Computed values

Formula	Symmetry	Case	Functional	Remark	Result
In2SnBr2I2	P-1	Br_i⁰, 35 atoms per supercell	DFT-PBEsol	-	largest displacement magnitude among host-lattice atoms 1.804 Å
Cu2MnSiS4	I-42m	neutral Cu-on-Si antisite, 32-atom cell, from the pure elements	DFT-HSE06	doubtful: it includes the strain energy of another functional's geometry	formation energy 3.53 eV
Y5SnTe4	I4/m	neutral Sn interstitial, 30-atom cell, from the pure elements	PET-OMAD-S (machine-learned potential)	-	formation energy 3.78 eV
intermetallic Y3Zn2Al7	R-3m	V_Y⁰ (20-fold site), 48 atoms per supercell	DFT-r2SCAN	-	density of states within about 0.4 eV of the Fermi energy 0.300 states/eV per atom